the reaction TiCpCl3* + SiH3* → TiCpCl2* + SiH3Cl* on Si-terminated C49-TiSi2(021) (axes a < c < b) was studied in harmonic transition-state theory on RPBE//rev-vdW-DF2 (remark: an adsorbed state has a lower form, perhaps behind a barrier; a lower minimum lies just before the saddle; only an estimate, as no saddle converged), where its log10 of the forward rate constant in s⁻¹ (200 °C, per site at unit coverages) equals -1.1, its log10 of the forward rate constant in s⁻¹ (300 °C, per site at unit coverages) equals 1.4 and its log10 of the forward rate constant in s⁻¹ (400 °C, per site at unit coverages) equals 3.1.
Within harmonic transition-state theory on RPBE//rev-vdW-DF2, the reaction MoO2Cl2* → MoOCl2* + O* on Mo(321) precovered with 7.2 Cl per nm² (1.11 nm² cell) (remark: the layer rearranges into a higher form than its reference, and a lower one may exist; may be too fast, as any rise to the separated fragments isn't counted) is found to have a log10 of the forward rate constant in s⁻¹ (200 °C) of 7.8, a log10 of the forward rate constant in s⁻¹ (300 °C) of 8.7, a log10 of the forward rate constant in s⁻¹ (400 °C) of 9.3 and a log10 of the reaction probability per collision from the gas (300 °C, if the layer doesn't block it) of -7.5.
the fragmentation of surface-bound SiCl₃CH₃ into CH₃ and SiCl₃ adsorbates on NiSi(010) (Ni and Si in the terminating layer, unit cell edges b < a < c) was studied in harmonic transition-state theory on r2SCAN+rVV10//rev-vdW-DF2 (remark: the same calculation in rev-vdW-DF2 missed its lab check on barriers; a lower path, on which other bonds change too, may exist; only an estimate, as no saddle converged), where its log10 of the forward rate constant in s⁻¹ (200 °C) equals -4.7, its log10 of the forward rate constant in s⁻¹ (300 °C) equals -1.7, its log10 of the forward rate constant in s⁻¹ (400 °C) equals 0.4, its log10 of the backward rate constant in s⁻¹ (300 °C, per site at unit coverages) equals -11.0 and its log10 of the reaction probability per collision from the gas (300 °C) equals -13.8.
Within harmonic transition-state theory on optB88-vdW//rev-vdW-DF2, the reaction AlH(N(CH3)3)* → AlH* + N(CH3)3* on Al-terminated NiAl(100) (remark: the same calculation in rev-vdW-DF2 missed its lab check on barriers; only an estimate, as no saddle converged) is found to have a log10 of the forward rate constant in s⁻¹ (200 °C) of 5.0, a log10 of the forward rate constant in s⁻¹ (300 °C) of 6.4, a log10 of the forward rate constant in s⁻¹ (400 °C) of 7.5 and a log10 of the backward rate constant in s⁻¹ (300 °C, per site at unit coverages) of 5.3.
the reaction SiH₃Cl* → SiH₃* + Cl* on Ni-terminated δ-Ni₂Si(100) (axes b < a < c) precovered with 5.7 CO per nm² (1.05 nm² cell) was studied in harmonic transition-state theory on rev-vdW-DF2 (remark: this method missed its lab check on clean surfaces' barriers; the layer rearranges into a higher form than its reference, and a lower one may exist; it may split as it lands; the barrier may be too high, as the path starts above the reactants' lowest state; no saddle was found on the path), where its log10 of the forward rate constant in s⁻¹ (200 °C) equals 3.7, its log10 of the forward rate constant in s⁻¹ (300 °C) equals 5.5 and its log10 of the forward rate constant in s⁻¹ (400 °C) equals 6.7.
Within harmonic transition-state theory on rev-vdW-DF2, MeCpH* → (MeCp)* + H* on the (100) facet of rhodium (MeCpH: 1-methylcyclopentadiene) (remark: this method missed its lab check on barriers) is found to have a log10 of the forward rate constant in s⁻¹ (200 °C) of 11.9, a log10 of the forward rate constant in s⁻¹ (300 °C) of 12.0, a log10 of the forward rate constant in s⁻¹ (400 °C) of 12.2, a log10 of the backward rate constant in s⁻¹ (300 °C, per site at unit coverages) of 4.1 and a log10 of the reaction probability per collision from the gas (300 °C) of 0.0.
the surface dissociation step Hf(NH₂)I* + * → Hf(NH₂)* + I* on Hf/N-terminated HfN(100) was studied in harmonic transition-state theory on rev-vdW-DF2 (remark: this method missed its lab check on barriers; close to its periodic image, so may depend on the cell's size; no saddle was found on the path), where its log10 of the forward rate constant in s⁻¹ (200 °C) equals 3.6, its log10 of the forward rate constant in s⁻¹ (300 °C) equals 5.4, its log10 of the forward rate constant in s⁻¹ (400 °C) equals 6.6 and its log10 of the backward rate constant in s⁻¹ (300 °C, per site at unit coverages) equals 13.1.
the surface step Al(Me-amd)Cl₂* → AlCl₂* + Me-amd* on the Al/Ru-terminated RuAl(110) surface (Me-amd: N,N'-dimethylacetamidinate) was studied in harmonic transition-state theory on r2SCAN+rVV10//rev-vdW-DF2 (remark: the same calculation in rev-vdW-DF2 missed its lab check on barriers; the slab's lower magnetic state isn't used), where its log10 of the forward rate constant in s⁻¹ (200 °C) equals 10.9, its log10 of the forward rate constant in s⁻¹ (300 °C) equals 11.0, its log10 of the forward rate constant in s⁻¹ (400 °C) equals 11.1, its log10 of the backward rate constant in s⁻¹ (300 °C, per site at unit coverages) equals 12.4 and its log10 of the reaction probability per collision from the gas (300 °C) equals 0.0.
C₂H₅* → CH₃CH* + H*, Al/Cu-terminated η2-CuAl(001), axes b < c < a was studied in harmonic transition-state theory on rev-vdW-DF2 (remark: this method missed its lab check on barriers), where its log10 of the forward rate constant in s⁻¹ (200 °C) equals -4.1, its log10 of the forward rate constant in s⁻¹ (300 °C) equals -1.2, its log10 of the forward rate constant in s⁻¹ (400 °C) equals 0.8 and its log10 of the backward rate constant in s⁻¹ (300 °C, per site at unit coverages) equals 3.0.
CHC* → C2* + H* on Ru(101̄5) precovered with 8.9 O/nm² (1.35 nm² cell) was studied in harmonic transition-state theory on RPBE//rev-vdW-DF2 (remark: the layer rearranges into a higher form than its reference, and a lower one may exist; the search may have missed a lower arrangement of the layer), where its log10 of the forward rate constant in s⁻¹ (200 °C) equals 4.4, its log10 of the forward rate constant in s⁻¹ (300 °C) equals 6.0, its log10 of the forward rate constant in s⁻¹ (400 °C) equals 7.1 and its log10 of the backward rate constant in s⁻¹ (300 °C, per site at unit coverages) equals 11.2.
Within harmonic transition-state theory on r2SCAN+rVV10//rev-vdW-DF2, the reaction Ir(MeCp)(cod)* → Ir(cyclo[C(CH2)CHCHCHCH])(cod)* + H* on Ir(111) precovered with 3.7 NH per nm² (1.61 nm² cell, cod: 1,5-cyclooctadiene) (remark: the same calculation in rev-vdW-DF2 missed its lab check on clean surfaces' barriers; the layer has a lower arrangement that the search missed; the search may have missed a lower arrangement of the layer; may be too fast, as any rise to the separated fragments isn't counted) is found to have a log10 of the forward rate constant in s⁻¹ (200 °C) of 1.9, a log10 of the forward rate constant in s⁻¹ (300 °C) of 3.8 and a log10 of the forward rate constant in s⁻¹ (400 °C) of 5.0.
the reaction Al(iPr-amd)(CH3)* → Al(iPr-amd)* + CH3* on Al-terminated Ni2Al3(10-11) (iPr-amd: N,N'-diisopropylacetamidinate) was studied in harmonic transition-state theory on r2SCAN+rVV10//rev-vdW-DF2 (remark: the same calculation in rev-vdW-DF2 missed its lab check on barriers; a much lower path may exist), where its log10 of the forward rate constant in s⁻¹ (200 °C) equals 1.3, its log10 of the forward rate constant in s⁻¹ (300 °C) equals 3.8, its log10 of the forward rate constant in s⁻¹ (400 °C) equals 5.5 and its log10 of the backward rate constant in s⁻¹ (300 °C, per site at unit coverages) equals 6.8.